compound & space group & system & functional & calculated smallest valence-to-conduction band gap at the same k-point [eV] & measured \\
\hline
S1 Se6 Te1 W4 & Cm & -2.25% biaxial strain in the (100) plane, other dimensions held & rev-vdW-DF2 & 1.103 & - \\
rubidium chloride (RbCl) & Fm3̄m & on the lattice of KCl & GW (G0W0@PBEsol) & 8.183 & unstrained RbCl (Fm-3m): band gap = 8.3 eV \\